Computed values

r2SCAN gives rhombohedral CoIr7Ge8 (R3) a formation energy of -0.13 eV per atom.
SG4 predicts that monoclinic Ca5MgTe4S2 (C2/m) (remark: doubtful: it includes the strain energy of another functional's geometry) has a formation energy of -1.56 eV per atom.